DFT results

- the reaction RhCl(CO)2* + AlH3* → AlH3Cl* + Rh(CO)2* on Rh(111): harmonic transition-state theory on rev-vdW-DF2 (remark: this method missed its lab check on barriers) common logarithm of the rate constant of the forward reaction in s⁻¹ per site, at 200 °C and unit coverages 6.4, common logarithm of the rate constant of the forward reaction in s⁻¹ per site, at 300 °C and unit coverages 7.3, common logarithm of the rate constant of the forward reaction in s⁻¹ per site, at 400 °C and unit coverages 8.0, common logarithm of the rate constant of the back reaction in s⁻¹ per site, at 300 °C and unit coverages 0.0
- loss of one H atom from adsorbed SiHCl to the Mo(110) surface, leaving SiCl* and H*: harmonic transition-state theory on optB88-vdW//rev-vdW-DF2 (remark: the same calculation in rev-vdW-DF2 missed its lab check on barriers) log10 kf(200 °C) in s⁻¹ 11.9, log10 kf(300 °C) in s⁻¹ 12.1, log10 kf(400 °C) in s⁻¹ 12.2, common logarithm of the rate constant of the back reaction in s⁻¹ per site, at 300 °C and unit coverages 8.2
- loss of one H atom from adsorbed CH2CHO to the Ir(111) surface, leaving CH2CO* and H*: harmonic transition-state theory on rev-vdW-DF2 (remark: this method missed its lab check on barriers) log10 kf(200 °C) in s⁻¹ 12.0, log10 kf(300 °C) in s⁻¹ 12.1, log10 kf(400 °C) in s⁻¹ 12.2, common logarithm of the rate constant of the back reaction in s⁻¹ per site, at 300 °C and unit coverages 8.2
- reaction NbH(Cp)* → NbH* + (Cp)* on Si-terminated NbSi2(10-12): harmonic transition-state theory on optB88-vdW//rev-vdW-DF2 (remark: the same calculation in rev-vdW-DF2 missed its lab check on barriers; no saddle, and the path may rise further) log10 kf(200 °C) in s⁻¹ -14.2, log10 kf(300 °C) in s⁻¹ -9.6, log10 kf(400 °C) in s⁻¹ -6.3
- the reaction CH2N* → CH2* + N* on Si-terminated C49-TiSi2(021) (axes a < c < b): harmonic transition-state theory on rev-vdW-DF2 (remark: this method missed its lab check on barriers) log10 kf(200 °C) in s⁻¹ 4.4, log10 kf(300 °C) in s⁻¹ 5.9, log10 kf(400 °C) in s⁻¹ 7.0, common logarithm of the rate constant of the back reaction in s⁻¹ per site, at 300 °C and unit coverages 0.2
- reaction Ni(CH2CHCH2)(Cp)* → Ni(CH2CHCH)(Cp)* + H* on Ni/Si-terminated NiSi(111): harmonic transition-state theory on optB88-vdW//rev-vdW-DF2 (remark: the same calculation in rev-vdW-DF2 missed its lab check on barriers) log10 kf(200 °C) in s⁻¹ -0.5, log10 kf(300 °C) in s⁻¹ 1.9, log10 kf(400 °C) in s⁻¹ 3.6, common logarithm of the rate constant of the back reaction in s⁻¹ per site, at 300 °C and unit coverages -12.2, log10 of the probability of reaction per surface impingement from the gas at 300 °C -0.1
- loss of one H atom from adsorbed CH3CH2CHCH2 to the Ru(0001) surface, leaving CH3CHCHCH2* and H*: harmonic transition-state theory on r2SCAN+rVV10//rev-vdW-DF2 (remark: the same calculation in rev-vdW-DF2 missed its lab check on barriers) log10 kf(200 °C) in s⁻¹ 9.9, log10 kf(300 °C) in s⁻¹ 10.5, log10 kf(400 °C) in s⁻¹ 11.0, common logarithm of the rate constant of the back reaction in s⁻¹ per site, at 300 °C and unit coverages 5.9, log10 of the probability of reaction per surface impingement from the gas at 300 °C 0.0
- elementary step TaF5* + * → TaF4* + F* on TaSi2(10-12) with Si termination: harmonic transition-state theory on r2SCAN+rVV10//rev-vdW-DF2 (remark: the same calculation in rev-vdW-DF2 missed its lab check on barriers; the barrier may be too low, as DFT didn't follow the whole path) log10 kf(200 °C) in s⁻¹ 7.4, log10 kf(300 °C) in s⁻¹ 8.2, log10 kf(400 °C) in s⁻¹ 8.7, common logarithm of the rate constant of the back reaction in s⁻¹ per site, at 300 °C and unit coverages 5.5, log10 of the probability of reaction per surface impingement from the gas at 300 °C -0.5
- the reaction CH3N(C)CH2C(CH2)O* + O* → CH3N(C)CH2C(CH)O* + OH* on Ni(111): harmonic transition-state theory on optB88-vdW//rev-vdW-DF2 (remark: the same calculation in rev-vdW-DF2 missed its lab check on barriers) common logarithm of the rate constant of the forward reaction in s⁻¹ per site, at 200 °C and unit coverages 1.1, common logarithm of the rate constant of the forward reaction in s⁻¹ per site, at 300 °C and unit coverages 3.2, common logarithm of the rate constant of the forward reaction in s⁻¹ per site, at 400 °C and unit coverages 4.7, common logarithm of the rate constant of the back reaction in s⁻¹ per site, at 300 °C and unit coverages 5.3
- the reaction SiHF3* → SiHF2* + F* on Si-terminated CoSi2(111): harmonic transition-state theory on optB88-vdW//rev-vdW-DF2 (remark: the same calculation in rev-vdW-DF2 missed its lab check on barriers) log10 kf(200 °C) in s⁻¹ 1.5, log10 kf(300 °C) in s⁻¹ 3.2, log10 kf(400 °C) in s⁻¹ 4.5, common logarithm of the rate constant of the back reaction in s⁻¹ per site, at 300 °C and unit coverages 2.1, log10 of the probability of reaction per surface impingement from the gas at 300 °C -9.8
- elementary step SiBr2I* + * → SiBrI* + Br* on Mo5Si3(110) with Si termination: harmonic transition-state theory on rev-vdW-DF2 (remark: this method missed its lab check on barriers; the saddle has no imaginary mode on a rigid slab) log10 kf(200 °C) in s⁻¹ 8.3, log10 kf(300 °C) in s⁻¹ 9.0, log10 kf(400 °C) in s⁻¹ 9.5, common logarithm of the rate constant of the back reaction in s⁻¹ per site, at 300 °C and unit coverages 1.3
- the reaction TaNF* → TaN* + F* on N-terminated ε-TaN(10-11): harmonic transition-state theory on RPBE//rev-vdW-DF2 log10 kf(200 °C) in s⁻¹ 1.9, log10 kf(300 °C) in s⁻¹ 3.8, log10 kf(400 °C) in s⁻¹ 5.1, common logarithm of the rate constant of the back reaction in s⁻¹ per site, at 300 °C and unit coverages 6.6
- the reaction CH2OH* → HCHO* + H* on Si-terminated NiSi2(111): harmonic transition-state theory on optB88-vdW//rev-vdW-DF2 (remark: the same calculation in rev-vdW-DF2 missed its lab check on barriers) log10 kf(200 °C) in s⁻¹ 3.7, log10 kf(300 °C) in s⁻¹ 5.1, log10 kf(400 °C) in s⁻¹ 6.1, common logarithm of the rate constant of the back reaction in s⁻¹ per site, at 300 °C and unit coverages 2.1
- decomposition of surface-bound SiH3N(CH3)2 to surface-bound N(CH3)2 and SiH3 on silicon-terminated Mo3Si(110): harmonic transition-state theory on optB88-vdW//rev-vdW-DF2 (remark: the same calculation in rev-vdW-DF2 missed its lab check on barriers; the barrier may be too low, as DFT didn't follow the whole path) log10 kf(200 °C) in s⁻¹ -1.7, log10 kf(300 °C) in s⁻¹ 1.1, log10 kf(400 °C) in s⁻¹ 3.0, common logarithm of the rate constant of the back reaction in s⁻¹ per site, at 300 °C and unit coverages 4.0, log10 of the probability of reaction per surface impingement from the gas at 300 °C -0.3
- AlF_ads + H_ads → Al_ads + HF_ads on aluminum-terminated Al3Ta(110): harmonic transition-state theory on optB88-vdW//rev-vdW-DF2 (remark: the same calculation in rev-vdW-DF2 missed its lab check on barriers; a lower path, on which other bonds change too, may exist) common logarithm of the rate constant of the forward reaction in s⁻¹ per site, at 200 °C and unit coverages -3.4, common logarithm of the rate constant of the forward reaction in s⁻¹ per site, at 300 °C and unit coverages -0.6, common logarithm of the rate constant of the forward reaction in s⁻¹ per site, at 400 °C and unit coverages 1.4, common logarithm of the rate constant of the back reaction in s⁻¹ per site, at 300 °C and unit coverages 9.6
- elementary step *Al(N(CH3)2)2 → *Al(N(CH3)2) + *N(CH3)2 over the Al–Co-terminated CoAl (110) facet: harmonic transition-state theory on optB88-vdW//rev-vdW-DF2 (remark: the same calculation in rev-vdW-DF2 missed its lab check on barriers) log10 kf(200 °C) in s⁻¹ 7.0, log10 kf(300 °C) in s⁻¹ 8.2, log10 kf(400 °C) in s⁻¹ 9.0, common logarithm of the rate constant of the back reaction in s⁻¹ per site, at 300 °C and unit coverages 8.8
- elementary step CH2CC* → CH2C* + C* on Al3Ti(110) with Al termination: harmonic transition-state theory on rev-vdW-DF2 (remark: this method missed its lab check on barriers; the saddle has no imaginary mode on a rigid slab) log10 kf(200 °C) in s⁻¹ 1.7, log10 kf(300 °C) in s⁻¹ 3.6, log10 kf(400 °C) in s⁻¹ 4.9, common logarithm of the rate constant of the back reaction in s⁻¹ per site, at 300 °C and unit coverages 7.9
- reaction Al(CH3)3* → Al(CH3)2* + CH3* on Al/Ni-terminated NiAl(110) precovered with 7.5 CH3 per nm², slab area 0.94 × 10⁻¹⁴ cm² per cell: harmonic transition-state theory on rev-vdW-DF2 (remark: this method missed its lab check on clean surfaces' barriers; the barrier may be too high, as the path starts above the reactants' lowest state; the saddle has no imaginary mode on a rigid slab; may be too fast, as any rise to the separated fragments isn't counted) log10 kf(200 °C) in s⁻¹ -2.6, log10 kf(300 °C) in s⁻¹ -0.4, log10 kf(400 °C) in s⁻¹ 1.1, log10(reaction probability per collision from the gas) at 300 °C, site blocking by the layer ignored -12.6
- reaction Rh(CO)2* → Rh(CO)* + CO* on Si-terminated MnP-type RhSi(011) (axes b < a < c): harmonic transition-state theory on optB88-vdW//rev-vdW-DF2 (remark: the same calculation in rev-vdW-DF2 missed its lab check on barriers) log10 kf(200 °C) in s⁻¹ 3.5, log10 kf(300 °C) in s⁻¹ 5.1, log10 kf(400 °C) in s⁻¹ 6.2, common logarithm of the rate constant of the back reaction in s⁻¹ per site, at 300 °C and unit coverages 10.2
- elementary step MoBr* → Mo* + Br* over the silicon-terminated (112) facet of tetragonal MoSi2 with oxygen preadsorbed at 12.1 atoms nm⁻², slab area 1.24 × 10⁻¹⁴ cm² per cell: harmonic transition-state theory on optB88-vdW//rev-vdW-DF2 (remark: the same calculation in rev-vdW-DF2 missed its lab check on clean surfaces' barriers; the surface itself rearranges; the layer rearranges into a higher form than its reference, and a lower one may exist; the layer has a lower arrangement that the search missed; may include a further rebuilding of the surface) log10 kf(200 °C) in s⁻¹ 10.2, log10 kf(300 °C) in s⁻¹ 10.6, log10 kf(400 °C) in s⁻¹ 10.8
- the reaction NH3* + I* → NH2* + HI* on Cu(111): harmonic transition-state theory on r2SCAN+rVV10//rev-vdW-DF2 (remark: the same calculation in rev-vdW-DF2 missed its lab check on barriers; only an estimate, as no saddle converged) common logarithm of the rate constant of the forward reaction in s⁻¹ per site, at 200 °C and unit coverages -10.5, common logarithm of the rate constant of the forward reaction in s⁻¹ per site, at 300 °C and unit coverages -6.4, common logarithm of the rate constant of the forward reaction in s⁻¹ per site, at 400 °C and unit coverages -3.6, common logarithm of the rate constant of the back reaction in s⁻¹ per site, at 300 °C and unit coverages 12.3
- the reaction AlHF2* → AlHF* + F* on Al/Rh-terminated RhAl(110): harmonic transition-state theory on rev-vdW-DF2 (remark: this method missed its lab check on barriers) log10 kf(200 °C) in s⁻¹ 2.4, log10 kf(300 °C) in s⁻¹ 4.3, log10 kf(400 °C) in s⁻¹ 5.7, log10 of the probability of reaction per surface impingement from the gas at 300 °C 0.0
- the reaction Al(CH3)3* → Al(CH3)2* + CH3* on Al-terminated RuAl(100) precovered with 2.5 acac per nm², 1.61 nm² cell, acac: acetylacetonate: harmonic transition-state theory on r2SCAN+rVV10//rev-vdW-DF2 (remark: the same calculation in rev-vdW-DF2 missed its lab check on clean surfaces' barriers; may be too fast, as any rise to the separated fragments isn't counted) log10 kf(200 °C) in s⁻¹ -4.7, log10 kf(300 °C) in s⁻¹ -1.8, log10 kf(400 °C) in s⁻¹ 0.3, log10(reaction probability per collision from the gas) at 300 °C, site blocking by the layer ignored -5.7
- the reaction H2O* + Cl* → HCl* + OH* on W(110): harmonic transition-state theory on rev-vdW-DF2 (remark: this method missed its lab check on barriers) common logarithm of the rate constant of the forward reaction in s⁻¹ per site, at 200 °C and unit coverages -1.1, common logarithm of the rate constant of the forward reaction in s⁻¹ per site, at 300 °C and unit coverages 1.5, common logarithm of the rate constant of the forward reaction in s⁻¹ per site, at 400 °C and unit coverages 3.3, common logarithm of the rate constant of the back reaction in s⁻¹ per site, at 300 °C and unit coverages 9.4